Calculated properties

Q: What does r2SCAN+rVV10 give for the reaction F* + SiMe3(NMe2) → NMe2* + SiMe3F (SiMe3(NMe2) = (dimethylamino)trimethylsilane) on amorphous Al2O3 with 7.2 × 10¹⁴ F atoms/cm² (1.11 nm² cell) (remark: one patch of a glass that a learned potential made; other bonds change too; the slab has a lower form)?
A: The length of the new N-Al bond in the product is 1.77 Å.